Computed values

Formula, Case, Functional, Remark, Result
amorphous In-Ga-Zn oxide (In:Ga:Zn = 3:1:2), "O atom (bonded to 4 In at 2.10 to 2.29 Å), defect-free, quenched sample 1", LAK on r²SCAN geometries, such values missed their lab check; a learned potential made the glass, quadrupole coupling C_Q of ¹⁷O 2.77 MHz
amorphous InGaZnO₄ quenched at 3 K/ps, "O atom (bonded to 2 In and 1 Zn; 1.82 Å from the defect) at interstitial H (charge -1; as a hydroxyl; nearest metals In at 2.5 Å, In at 2.5 Å, In at 2.7 Å, Zn at 2.8 Å and Zn at 2.8 Å)", HSE06 on r²SCAN geometries, "such values missed their lab check; a learned potential made the glass; it may ionize in a larger cell; metals trap two of the electrons, and in HSE06 such forms are almost never as stable as charge +1; includes a lasting rearrangement of the glass", quadrupole coupling C_Q of ¹⁷O 3.13 MHz
non-crystalline In–Ga–Zn oxide with [In]:[Ga]:[Zn] = 2:1:1, "O atom (bonded to 1 In, 1 Ga and 1 Zn; 3.60 Å from the defect) at interstitial H (charge -1; as a hydroxyl; nearest metals In at 2.4 Å, In at 2.6 Å, Zn at 2.6 Å, In at 2.6 Å and In at 3.3 Å)", LAK on r²SCAN geometries, "such values missed their lab check; a learned potential made the glass; it may ionize in a larger cell; metals trap two of the electrons, and in HSE06 such forms are almost never as stable as charge +1", quadrupole coupling C_Q of ¹⁷O 5.29 MHz
amorphous In-Ga-Zn oxide (In:Ga:Zn = 2:1:3), "O atom (bonded to 2 In and 1 Zn; 2.72 Å from the defect) at an O vacancy (charge +2; the missing O was bonded to 2 In and 1 Zn; nearest metals Zn at 2.1 Å, In at 2.2 Å, In at 2.3 Å, In at 3.3 Å and Zn at 3.5 Å)", HSE06 on r²SCAN geometries, such values missed their lab check; a learned potential made the glass, quadrupole coupling C_Q of ¹⁷O 6.14 MHz
non-crystalline In–Ga–Zn oxide with [In]:[Ga]:[Zn] = 4:2:3, "O atom (bonded to 2 In and 2 Ga; 3.71 Å from the defect) at an O vacancy (charge 0; the missing O was bonded to 3 In and 1 Zn; nearest metals In at 1.9 Å, In at 2.2 Å, Zn at 2.3 Å, In at 2.3 Å and Zn at 3.2 Å)", r²SCAN, such values missed their lab check; a learned potential made the glass; it may ionize in a larger cell, quadrupole coupling C_Q of ¹⁷O 3.71 MHz; field-gradient asymmetry η 0.26
non-crystalline In–Ga–Zn oxide with [In]:[Ga]:[Zn] = 5:1:3, "O atom (bonded to 2 In, 1 Ga and 1 Zn; 2.82 Å from the defect) at an O vacancy holding two H (charge +2; as one H on metal and a hydroxyl; the missing O was bonded to 2 In and 1 Zn; nearest metals In at 2.0 Å, In at 2.1 Å, Zn at 2.3 Å, In at 3.2 Å and Zn at 3.3 Å)", LAK on r²SCAN geometries, such values missed their lab check; a learned potential made the glass, quadrupole coupling C_Q of ¹⁷O 2.69 MHz
amorphous In₂O₃, "O atom (bonded to 4 In; 3.01 Å from the defect) at an O vacancy holding one H (charge -1; as H on metal; the missing O was bonded to 3 In; nearest metals In at 2.1 Å, In at 2.4 Å, In at 2.5 Å, In at 3.2 Å and In at 3.6 Å)", r²SCAN, "such values missed their lab check; a learned potential made the glass; it may ionize in a larger cell; metals trap two of the electrons, and in HSE06 such forms are almost never as stable as charge +1; includes a lasting rearrangement of the glass", quadrupole coupling C_Q of ¹⁷O -3.10 MHz; field-gradient asymmetry η 0.44
non-crystalline In–Ga–Zn oxide with [In]:[Ga]:[Zn] = 3:1:1, "O atom (bonded to 2 In and 3 Zn; to 2 In and 2 Zn without the defect; 2.66 Å from the defect) at interstitial H (charge -1; as H on metal; nearest metals In at 1.8 Å, Zn at 1.9 Å, Ga at 2.7 Å, In at 2.9 Å and In at 3.3 Å)", LAK on r²SCAN geometries, such values missed their lab check; a learned potential made the glass; usually not the lowest form at this charge, quadrupole coupling C_Q of ¹⁷O 2.42 MHz